DFT results

| compound | space group | case | functional | remark | result |
|---|---|---|---|---|---|
| triclinic BeCdGeS3O | P1, no. 1 | +2% equibiaxial strain in (010) | HSE | - | theoretical bandgap energy 2.90 eV |
| Mg2SSe | R-3m | +0.5% biaxial strain in the (0001) plane | HSE | - | theoretical minimum vertical band gap 3.700 eV; strain energy 0.399 meV atom⁻¹; avg. in-plane stress (+ = tension) 0.795 GPa |
| MgHg3O4 | Pmmm | - | TPSS | doubtful: it includes the strain energy of another functional's geometry | formation energy -0.76 eV per atom |
| BiAlO$_3$ | P4mm, No. 99 | at 10 GPa | HSE | - | theoretical minimum vertical band gap 3.613 eV |
| BiSb$_3$P$_4$S$_4$ | P1, No. 1 | - | DFT-LDA | - | formation energy -0.06 eV per atom |
| CaLaAgGa | F-43m, No. 216 | on the lattice of CaLaCuGa | HSEsol | - | DOS within ~0.2 eV of E$_F$ 0.520 states/eV per atom; avg. Fermi velocity v$_F$ 5.180 10⁵ m/s |
| IrPtAg$_2$Cu$_6$ | Pm, No. 6 | - | r²SCAN+rVV10 | - | formation energy 0.06 eV per atom |
| SnGeSi$_4$ | P3m1, No. 156 | -0.8% uniaxial strain along [0001] | GGA-PBEsol | - | DOS within ~0.4 eV of E$_F$ 0.097 states/eV per atom; strain energy 0.657 meV atom⁻¹; tension-positive uniaxial stress -1.179 GPa |